compound	symmetry	system	method	remark	result
a-SiO₂ (4.1 OH/nm²)	-	reaction O-H* + O-Al(NMe2)2* → (O)2Al(NMe2)* + HNMe2 (later ligand exchange; following O-H* + Al(NMe2)3 → O-Al(NMe2)2* + HNMe2; the grafted Al is bonded to one O and one OH of the surface), 1.45 nm² supercell	r2SCAN+rVV10	may be largely strain; one patch of a glass that a learned potential made	new Al-O bond length in the product 1.77 Å
corundum (Al₂O₃)	-	C_{Al}-Y_{Al} associate, charge +2, spin 1/2, about C1 symmetry, nucleus: O with 4 Al at 1.88 to 2.05 Å, 2.34 Å from the atom with the most spin	DD-PBE0 on HSE06 geometries	-	¹⁷O A_iso -40.3 MHz; A_dip(¹⁷O) (A∥ = A_iso + 2A_dip) -36.5 MHz; ¹⁷O C_Q -1.70 MHz; net unpaired spin inside the atomic Voronoi polyhedron 0.209 electrons
zinc-blende GaAs	F-43m, No. 216	As_{Ga}-Be_{Ga} associate, charge 0, spin 1/2, about Cs symmetry, nucleus: As with 3 Ga at 2.48 to 2.49 Å and 1 As at 2.52 Å, 4.13 Å from the atom with the most spin, mean of 2 alike	DD-PBE0 on HSE06 geometries	the isotropic part lacks core polarization	⁷⁵As isotropic hyperfine coupling constant a_iso 93.9 MHz; ⁷⁵As dipolar hyperfine coupling A_dip (A∥ = A_iso + 2A_dip) 42.0 MHz
amorphous Ga-Zn oxide (Ga:Zn = 1:2)	-	Zn atom (bonded to 3 O; to 4 O without the defect; 2.31 Å from the defect) at an O vacancy holding two H (charge +2; as one H on metal and a hydroxyl; the missing O was bonded to 1 Ga and 3 Zn; nearest metals Ga at 1.7 Å, Zn at 2.1 Å, Zn at 2.3 Å, Zn at 2.9 Å and Ga at 3.4 Å)	DFT-r2SCAN	such values missed their lab check; a learned potential made the glass	zinc-67 quadrupolar coupling C_Q 47.0 MHz; η_Q 0.39
a Ga vacancy near the interface of HfO2 on GaN(0001)	-	6.1 Å into the GaN from interface 1, the Ga face, (0001), of GaN against HfO2, at a site bonded to 4 N, Fermi level at the VBM of GaN, against α-Ga	DFT-r2SCAN	one site in one model; the defect moves or rebonds away from this site; not checked against measurements	defect formation energy in charge state +4 6.76 eV; defect formation energy in charge state +3 6.57 eV; defect formation energy in charge state +2 7.12 eV
Al(111) (clean surface)	-	ordered monolayer of the alcohol C8H18O (R-OH → RO* + ½ H2, R = octyl)	BEEF-vdW on rev-vdW-DF2 geometries	this kind of calculation missed its lab check	molecular areal density of lowest energy per molecule (candidates 3.63, 4.15 and 4.84) 3.63 molecules/nm²
clean (110) surface of AlAs	-	reaction Ga(C2H5)3(g) → Ga(C2H5)2* + C2H5* (dissociative adsorption; Ga(C2H5)2 goes to the As atom and C2H5 to the Al atom) at two bonded surface atoms (bare Al and bare As), 1.36 nm² surface cell	HSE06-D3(BJ)//r2SCAN+rVV10	not checked against measurements	adsorption energy before reaction (negative if bound) -1.82 eV; energy of the product relative to the separated reactants -2.20 eV
bare (0001)-oriented Ru	-	band of the symmetric C-H stretch of CH3 bonded to C (one mode per cell) at the reacting site before the step Et* → CH2=CH2* + H* (earlier: Et is adsorbed alone), cell area 1.0 nm²	rev-vdW-DF2	such values missed their lab check in r2SCAN+rVV10	harmonic frequency 2914 cm⁻¹